Simulation summary

According to the Bethe-Salpeter equation (on r2SCAN's bands, from G0W0's gap), GaSnO(BO₃) (Pmc2₁, #26) (gap: G0W0) has a theoretical optical gap (first bright exciton, based on the G₀W₀ band gap) of 4.31 eV.

At the the Bethe-Salpeter equation (on r2SCAN's bands, from G0W0's gap) level, α-GaAsO₄ (gap: G0W0) shows a theoretical optical gap (first bright exciton, based on the G₀W₀ band gap) of 6.34 eV.

According to the Bethe-Salpeter equation (on r2SCAN's bands, from G0W0's gap), RbBr₃ (Pnnm, #58) (gap: G0W0) has a theoretical optical gap (first bright exciton, based on the G₀W₀ band gap) of 4.29 eV.

At the the Bethe-Salpeter equation (on r2SCAN's bands, from G0W0's gap) level, LiPHF₅ (P1̄, #2) (gap: G0W0) shows a theoretical optical gap (first bright exciton, based on the G₀W₀ band gap) of 10.33 eV.

According to the Bethe-Salpeter equation (on r2SCAN's bands, from G0W0's gap), KGe₃TaO₉ (P6̄c2, #188) (gap: G0W0) has a theoretical optical gap (first bright exciton, based on the G₀W₀ band gap) of 5.43 eV.

At the the Bethe-Salpeter equation (on r2SCAN's bands, from G0W0's gap) level, Zn₂Se₄O₉ (P1̄, #2) (gap: G0W0) shows a theoretical optical gap (first bright exciton, based on the G₀W₀ band gap) of 3.37 eV.

At the the Bethe-Salpeter equation (on r2SCAN's bands, from G0W0's gap) level, KYO₂ (Fd3̄m, #227) (gap: G0W0) shows a theoretical optical gap (first bright exciton, based on the G₀W₀ band gap) of 5.55 eV.

At the the Bethe-Salpeter equation (on r2SCAN's bands, from G0W0's gap) level, Ba3SnSi2O9 (C2/c) (gap: G0W0) shows a theoretical optical gap (first bright exciton, based on the G₀W₀ band gap) of 5.01 eV.

According to the Bethe-Salpeter equation (on r2SCAN's bands, from G0W0's gap), S₃O₈ (P1, #1) (gap: G0W0) has a theoretical optical gap (first bright exciton, based on the G₀W₀ band gap) of 5.66 eV.

According to the Bethe-Salpeter equation (on r2SCAN's bands, from G0W0's gap), Ruddlesden–Popper Sr₃Ti₂O₇ (I4/mmm, #139) (gap: G0W0) has a theoretical optical gap (first bright exciton, based on the G₀W₀ band gap) of 3.87 eV.

According to the Bethe-Salpeter equation (on r2SCAN's bands, from G0W0's gap), MgWO₄ (C2/m, #12) (gap: G0W0) has a theoretical optical gap (first bright exciton, based on the G₀W₀ band gap) of 5.52 eV.

According to the Bethe-Salpeter equation (on r2SCAN's bands, from G0W0's gap), GaPO₄ (C222₁, #20) (gap: G0W0) has a theoretical optical gap (first bright exciton, based on the G₀W₀ band gap) of 7.94 eV.

According to the Bethe-Salpeter equation (on r2SCAN's bands, from G0W0's gap), Y6WO12 (R-3) (gap: G0W0) has a theoretical optical gap (first bright exciton, based on the G₀W₀ band gap) of 4.65 eV.

According to the Bethe-Salpeter equation (on r2SCAN's bands, from G0W0's gap), Ca4Al6O13 (I-43m) (gap: G0W0) has a theoretical optical gap (first bright exciton, based on the G₀W₀ band gap) of 5.60 eV.

According to the Bethe-Salpeter equation (on r2SCAN's bands, from G0W0's gap), BaIn2O4 (Fd-3m) (gap: G0W0) has a theoretical optical gap (first bright exciton, based on the G₀W₀ band gap) of 3.61 eV.

According to the Bethe-Salpeter equation (on r2SCAN's bands, from G0W0's gap), Na₂TiO₃ (Fddd, #70) has a theoretical optical gap (first bright exciton, based on the G₀W₀ band gap) of 4.21 eV.

At the the Bethe-Salpeter equation (on r2SCAN's bands, from G0W0's gap) level, Li₂SiB₂O₆ (Fdd2, #43) (gap: G0W0) shows a theoretical optical gap (first bright exciton, based on the G₀W₀ band gap) of 9.14 eV.

According to the Bethe-Salpeter equation (on r2SCAN's bands, from G0W0's gap), RbLuO2 (R-3m) (gap: G0W0) has a theoretical optical gap (first bright exciton, based on the G₀W₀ band gap) of 5.30 eV.

At the the Bethe-Salpeter equation (on r2SCAN's bands, from G0W0's gap) level, Ga2SnGeO2(BO3)2 (P21/m) (gap: G0W0) shows a theoretical optical gap (first bright exciton, based on the G₀W₀ band gap) of 4.34 eV.

At the the Bethe-Salpeter equation (on r2SCAN's bands, from G0W0's gap) level, Sn₃(PO₄)F₃ (R3, #146) shows a theoretical optical gap (first bright exciton, based on the G₀W₀ band gap) of 5.17 eV.

At the the Bethe-Salpeter equation (on r2SCAN's bands, from G0W0's gap) level, KBa₄B₃P₆ (Im3̄m, #229) (gap: G0W0) shows a theoretical optical gap (first bright exciton, based on the G₀W₀ band gap) of 2.55 eV.

At the the Bethe-Salpeter equation (on r2SCAN's bands, from G0W0's gap) level, Ba3GeSi2O9 (C2/c) (gap: G0W0) shows a theoretical optical gap (first bright exciton, based on the G₀W₀ band gap) of 6.69 eV.

According to the Bethe-Salpeter equation (on r2SCAN's bands, from G0W0's gap), AlO(OH) (Pmn2₁, #31) (gap: G0W0) has a theoretical optical gap (first bright exciton, based on the G₀W₀ band gap) of 8.88 eV.

At the the Bethe-Salpeter equation (on r2SCAN's bands, from G0W0's gap) level, Rb₂SbF₅ (Cmcm, #63) (gap: G0W0) shows a theoretical optical gap (first bright exciton, based on the G₀W₀ band gap) of 6.44 eV.

According to the Bethe-Salpeter equation (on r2SCAN's bands, from G0W0's gap), Na₃Li₂Ge₂S₅ (P1̄, #2) (gap: G0W0) has a theoretical optical gap (first bright exciton, based on the G₀W₀ band gap) of 3.02 eV.

At the the Bethe-Salpeter equation (on r2SCAN's bands, from G0W0's gap) level, B₂P₂O₇F₂ (C2, #5) (gap: G0W0) shows a theoretical optical gap (first bright exciton, based on the G₀W₀ band gap) of 9.80 eV.

At the the Bethe-Salpeter equation (on r2SCAN's bands, from G0W0's gap) level, CaGeO₃ wollastonite (gap: G0W0) shows a theoretical optical gap (first bright exciton, based on the G₀W₀ band gap) of 5.90 eV.

At the the Bethe-Salpeter equation (on r2SCAN's bands, from G0W0's gap) level, K₂HfSe₃ (P3̄1m, #162) (gap: G0W0) shows a theoretical optical gap (first bright exciton, based on the G₀W₀ band gap) of 2.96 eV.

According to the Bethe-Salpeter equation (on r2SCAN's bands, from G0W0's gap), Be(OH)₂ (P3̄m1, #164) (gap: G0W0) has a theoretical optical gap (first bright exciton, based on the G₀W₀ band gap) of 7.52 eV.

According to the Bethe-Salpeter equation (on r2SCAN's bands, from G0W0's gap), Li2AlO2F (P-3m1) (gap: G0W0) has a theoretical optical gap (first bright exciton, based on the G₀W₀ band gap) of 9.64 eV.

At the the Bethe-Salpeter equation (on r2SCAN's bands, from G0W0's gap) level, Li₂GeSiO₅ (P1, #1) (gap: G0W0) shows a theoretical optical gap (first bright exciton, based on the G₀W₀ band gap) of 6.06 eV.

At the the Bethe-Salpeter equation (on r2SCAN's bands, from G0W0's gap) level, forsterite (Mg2SiO4) (Pnma) shows a theoretical optical gap (first bright exciton, based on the G₀W₀ band gap) of 8.14 eV.